Compound & Symmetry & Case & measured & Theory & Remark & Result \\
\hline
CuAu$_3$Mg$_4$ & R-3m, No. 166 & - & - & DFT-PBEsol & - & enthalpy of formation -0.47 eV atom⁻¹ \\
In$_2$AlCu$_9$ & Immm, No. 71 & - & - & DFT-PBEsol & - & enthalpy of formation -0.04 eV atom⁻¹ \\
Hf2Co4Ga3 & C2/m & (001) surface, 7.8 Å film & - & DFT-HSE06 & - & electronic DOS in a window of about ±0.2 eV centered on the Fermi energy 0.395 states/eV per atom; spin polarization ratio near the Fermi energy -1.33 %; highest spin magnetic moment among all atomic sites 1.800 Bohr magnetons \\
AlIn$_2$NAs$_2$ & I-4m2, No. 119 & (1 0 0) surface, 4.0 Å slab & - & HSEsol & - & electron affinity 4.00 eV \\
Ga$_7$P$_2$As$_5$ & I-4m2, No. 119 & neutral phosphorus vacancy, 28-atom supercell, referenced to the pure elements & - & MACE-MPA-0 (machine-learned potential) & - & E$_{form}$ 2.55 eV \\
AlGa$_5$NP$_5$ & Pm, No. 6 & - & - & DFT-PBEsol & - & calculated maximum bandgap in the neighbourhood of the Fermi energy 0.214 eV; calculated gap between the highest occupied and lowest unoccupied levels 0.214 eV \\
cubic aluminum nitride & F-43m, No. 216 & ruthenium-for-aluminum substitution, Ru doping level: 12.5% & undoped AlN (zinc blende, F-43m): band gap 5.34 eV (indirect) & PBEsol0 & - & calculated maximum bandgap in the neighbourhood of the Fermi energy 1.604 eV; calculated gap between the highest occupied and lowest unoccupied levels 0.530 eV; total magnetization of the cell 1 Bohr magnetons; highest spin magnetic moment among all atomic sites 0.691 Bohr magnetons \\
Ag4Al7 & C2/m & (001) surface, 13.1 Å film & - & DFT-HSE06 & - & electronic DOS in a window of about ±0.2 eV centered on the Fermi energy 0.306 states/eV per atom \\
SnPtPd$_7$ & Fmm2, No. 42 & - & - & SevenNet-l3i5 (machine-learned potential) & - & V/N 16.0 Å^3/atom \\
Cd$_2$SeTe & I-42d, No. 122 & bismuth-for-tellurium substitution, 1 in every 8 substituted & - & DFT-r2SCAN & - & lattice constant a 6.313 angstrom; length of lattice vector c 12.87 angstrom; average distance from the dopant site to its 4 nearest neighbors 2.863 angstrom; ΔV$_{atom}$/V$_{atom}$ 0.394 % \\
Ga$_3$Y & R-3m, No. 166 & - & - & DFT-PBEsol & - & V/N 18.6 Å^3/atom \\
Zn2SSe & Cm & neutral Se vacancy (site 1 of 4), 32-atom cell, from the pure elements & - & r²SCAN+rVV10 & doubtful: it includes the strain energy of another functional's geometry & E$_{form}$ 3.76 eV \\
NiCo$_3$Ti$_8$ & C2/m, No. 12 & - & - & DFT-r2SCAN & - & magnetic moment 0.14 μB per atom \\
HgCd$_2$SSe$_2$ & P3m1, No. 156 & antimony-for-selenium substitution (next to 1 Cd and 3 Hg), 1 in every 8 substituted & - & DFT-r2SCAN & - & lattice constant a 4.279 angstrom; length of lattice vector c 10.66 angstrom; average distance from the dopant site to its 4 nearest neighbors 2.725 angstrom; ΔV$_{atom}$/V$_{atom}$ 1.090 % \\
Ca$_2$TeCl$_2$ & P-3m1, No. 164 & antimony-for-tellurium substitution, 1 in every 6 substituted & - & r²SCAN+D3(BJ) & doubtful: it relaxed to a cell whose proportions differ from the given one's by over 8% & total magnetization of the cell 1 Bohr magnetons; highest spin magnetic moment among all atomic sites 0.452 Bohr magnetons \\
Sn$_3$Bi$_2$As$_6$ & Cm, No. 8 & vanadium-for-tin substitution (site 3 of 3), 1 in every 9 substituted & - & DFT-PBEsol & - & lattice constant a 7.026 angstrom; unit-cell parameter b 4.053 angstrom; length of lattice vector c 18.67 angstrom; average distance from the dopant site to its 6 nearest neighbors 2.660 angstrom; ΔV$_{atom}$/V$_{atom}$ -2.312 % \\